Computed values

low-cristobalite SiO2(101) with 4.9 single silanol groups per square nanometre, reaction O-V(NMe2)3* → O-VH(NMe2)2* + MeN=CH2 (β-hydride elimination; following O-H* + V(NMe2)4 → O-V(NMe2)3* + HNMe2; the grafted V is bonded to one O of the surface), lateral cell area of 1.63 nm² by r2SCAN+rVV10 (remark: the reference surface isn't in its lowest form) -> d(V-H) of the new bond, product 1.66 Å